{"formula": "ScPt2Be", "sg": "Amm2", "xc": "r²SCAN", "V/N [Å³/atom]": 15.1}
{"formula": "Fe6CoRh", "sg": "I4/mmm, tetragonal", "xc": "r²SCAN", "V/N [Å³/atom]": 12.1}
{"formula": "Li2LaReN4", "sg": "I-42m, tetragonal", "xc": "GGA-PBE", "V/N [Å³/atom]": 12.8}
{"formula": "P8O15", "sg": "R3, rhombohedral", "xc": "r2SCAN+D4", "V/N [Å³/atom]": 14.3}
{"formula": "AuAt2Cl", "sg": "Cm, monoclinic", "xc": "r2SCAN+rVV10", "V/N [Å³/atom]": 34.7}
{"formula": "LaAcTa2O8", "sg": "I-4, tetragonal", "xc": "r²SCAN", "V/N [Å³/atom]": 14.7}
{"formula": "CsCoFeTe3", "sg": "Ama2, orthorhombic", "xc": "r2SCAN+rVV10", "V/N [Å³/atom]": 32.3}
{"formula": "KFeTeO6", "sg": "P312, trigonal", "xc": "r2SCAN+rVV10", "V/N [Å³/atom]": 14.3}